Compound, Symmetry, Functional, Remark, Enthalpy of mixing ΔH_mix from the P6222 end members TiSi2 and TiGe2 [meV per atom]
Ti3SiGe5, C2, vdW-DF-cx, doubtful: it includes the strain energy of another functional's geometry, 12.01